First-principles data

| Crystal | Case | Functional | Remark | BE(As 3d5/2) relative to E_vac of the surface prior to adsorption (single-line experimental calibration) [eV] |
|---|---|---|---|---|
| bare GaAs(110) | surface As atom (bonded to 3 Ga, and to Zr of the adsorbate; 0.1 Å below the adsorbate-free surface's top heavy atom) beside intact adsorbed ZrCp(NMe2)3, coverage 0.74 per nm² | r2SCAN ΔSCF on r2SCAN+rVV10 geometries | its lab check passed, but had no case like this; its calibration, in a metal, may not carry over | 45.33 |